First-principles data

At the DFT (PBEsol) level, BaAlGaSe4 (Ama2) (-1.5% uniaxial strain along [001]) shows an E_strain of 1.375 meV atom⁻¹ and an applied uniaxial stress (σ > 0 for tension) of -1.043 GPa.

According to DFT (PBEsol), CaSnS2 (P4/mmm, No. 123) ((001) plane strained biaxially by +1.5%) has an E_strain of 4.666 meV atom⁻¹ and a direction-averaged in-plane stress σ_ip (positive for tension) of 2.162 GPa.

At the PET-MAD-S 1.6 (machine-learned potential) level, Ra2LaMoO6 (Fm-3m, No. 225) (-1.5% equibiaxial strain in (001), other strain components zero) shows an E_strain of 11.02 meV atom⁻¹ and a direction-averaged in-plane stress σ_ip (positive for tension) of -4.819 GPa.

According to Hartree-Fock, Cd2Hg2SeS2Te (Pm, No. 6) (-1% axial strain in the [010] direction) has an E_strain of 0.584 meV atom⁻¹ and an applied uniaxial stress (σ > 0 for tension) of -0.595 GPa.

At the r2SCAN meta-GGA level, columbite-type tin(IV) oxide ((001) plane strained biaxially by +1.6%) shows an E_strain of 6.051 meV atom⁻¹ and a direction-averaged in-plane stress σ_ip (positive for tension) of 4.987 GPa.

At the DFT (PBEsol) level, LaCu2InO4 (P-3m1, No. 164) ((0001) plane strained biaxially by +3%) shows an E_strain of 12.74 meV atom⁻¹ and a direction-averaged in-plane stress σ_ip (positive for tension) of 4.168 GPa.

At the CHGNet 0.3.0 (machine-learned potential) level, A15 V3Pt (Pm-3n) (+2.4% biaxial strain in the (001) plane, other dimensions held) shows an E_strain of 20.74 meV atom⁻¹ and a direction-averaged in-plane stress σ_ip (positive for tension) of 8.985 GPa.

According to r2SCAN meta-GGA, Mg3ZnO4 (C2/m, No. 12) ((010) plane strained biaxially by -0.8%) has an E_strain of 1.607 meV atom⁻¹ and a direction-averaged in-plane stress σ_ip (positive for tension) of -3.236 GPa.

At the MS-B86bl level, YAgSeS (P3m1, No. 156) (+1% equibiaxial strain in (0001), other strain components zero) shows an E_strain of 1.801 meV atom⁻¹ and a direction-averaged in-plane stress σ_ip (positive for tension) of 1.263 GPa.

At the r2SCAN meta-GGA level, clausthalite (lead monoselenide) ((110) plane strained biaxially by -2.4%) shows an E_strain of 10.99 meV atom⁻¹ and a direction-averaged in-plane stress σ_ip (positive for tension) of -2.582 GPa.

According to r2SCAN meta-GGA, zinc-blende InSb (F-43m) (+1% uniaxial strain along [110]) has an E_strain of 0.590 meV atom⁻¹ and an applied uniaxial stress (σ > 0 for tension) of 0.551 GPa.

At the DFT (PBEsol) level, BeHgS2 (P-4m2, No. 115) (-1.5% axial strain in the [001] direction) shows an E_strain of 0.889 meV atom⁻¹ and an applied uniaxial stress (σ > 0 for tension) of -0.950 GPa.

According to r²SCAN+D3(BJ), Sb2SnSe5 (P1, No. 1) ((001) plane strained biaxially by -2.4%) has an E_strain of 2.490 meV atom⁻¹ and a direction-averaged in-plane stress σ_ip (positive for tension) of -0.511 GPa.

At the r²SCAN+D3(BJ)-ATM level, InGa2AlAs4 (Pmm2) (+0.8% biaxial strain in the (100) plane) shows an E_strain of 1.441 meV atom⁻¹ and a direction-averaged in-plane stress σ_ip (positive for tension) of 1.198 GPa.

According to PET-OMat-S (machine-learned potential), Cd5Hg2S6Se (Imm2) (-2% uniaxial strain along [100]) has an E_strain of 1.581 meV atom⁻¹ and an applied uniaxial stress (σ > 0 for tension) of -0.955 GPa.

According to r2SCAN meta-GGA, Cs2Ac2SeS3 (Pm, No. 6) (+1.6% axial strain in the [100] direction) has an E_strain of 1.510 meV atom⁻¹ and an applied uniaxial stress (σ > 0 for tension) of 0.843 GPa.

According to r2SCAN meta-GGA, chalcopyrite zinc germanium diphosphide (I-42d, No. 122) ((110) plane strained biaxially by -0.5%) has an E_strain of 0.586 meV atom⁻¹ and a direction-averaged in-plane stress σ_ip (positive for tension) of -0.951 GPa.

At the MACE-MPA-0+D3(BJ) (machine-learned potential) level, CsLaTe2 (R3m, No. 160) (-1.2% axial strain in the [11-20] direction) shows an E_strain of 0.677 meV atom⁻¹ and an applied uniaxial stress (σ > 0 for tension) of -0.423 GPa.

According to DFT-LDA, BeZnSTe (R3m) (+1.6% uniaxial strain along [0001], other dimensions held) has an E_strain of 2.302 meV atom⁻¹ and an applied uniaxial stress (σ > 0 for tension) of 2.338 GPa.

At the PET-OMat-S+D3(BJ) (machine-learned potential) level, ZrTiS6 (Pm, No. 6) ([010], [001] shear strain component = +1.8%) shows an E_strain of 0.532 meV atom⁻¹ and a shear stress component of 0.494 GPa.

According to r²SCAN+rVV10, ScAl2CNO (R-3m) (-3% uniaxial strain along [11-20]) has an E_strain of 11.20 meV atom⁻¹ and an applied uniaxial stress (σ > 0 for tension) of -10.46 GPa.

At the SevenNet-0 (machine-learned potential) level, ZnRhF6 (R-3, No. 148) (+2.4% equibiaxial strain in (0001), other strain components zero) shows an E_strain of 1.771 meV atom⁻¹ and a direction-averaged in-plane stress σ_ip (positive for tension) of 0.939 GPa.

At the r²SCAN+D4 level, rock-salt CaO (Fm-3m) (+5.4% shear strain between [110] and [001]) shows an E_strain of 9.931 meV atom⁻¹ and a shear stress component of 4.307 GPa.

At the BLYP level, Ga2Se2Te (I41md, No. 109) ((100) plane strained biaxially by +1.5%) shows an E_strain of 1.713 meV atom⁻¹ and a direction-averaged in-plane stress σ_ip (positive for tension) of 0.621 GPa.